Computed values

According to r2SCAN+rVV10, a CoAl(001)/BaTiO3(001)/CoAl(001) capacitor (P4mm film, Co-terminated electrodes) under short-circuit boundary conditions (16 cation planes thick, ending in TiO2 below and BaO above, CsCl-type CoAl strained to fit the film, abrupt single-domain model, polarized toward the top interface, at the interface that the polarization points toward) (remark: not checked against measurements) has a surface density of contacts between the film's O and the electrode's Co of 6.4 per nm², a closest O(film)···Co(electrode) contact of 2.07 Å, an average O(film)–Co(electrode) contact distance of 2.07 Å, a surface density of contacts between the film's Ba and the electrode's Co of 31.8 per nm², a closest Ba(film)···Co(electrode) contact of 2.38 Å and an average Ba(film)–Co(electrode) contact distance of 3.30 Å.

At the r2SCAN+rVV10 level, a CoAl(001)/PbTiO3(001)/CoAl(001) capacitor (P4mm film, Co-terminated electrodes) under short-circuit boundary conditions (17 cation planes thick, ending in PbO, CsCl-type CoAl strained to fit the film, abrupt single-domain model, at the interface that the polarization points toward) (remark: not checked against measurements) shows a surface density of contacts between the film's O and the electrode's Co of 6.6 per nm², a closest O(film)···Co(electrode) contact of 2.12 Å, an average O(film)–Co(electrode) contact distance of 2.12 Å, a surface density of contacts between the film's Pb and the electrode's Co of 6.6 per nm², a closest Pb(film)···Co(electrode) contact of 2.37 Å and an average Pb(film)–Co(electrode) contact distance of 2.37 Å.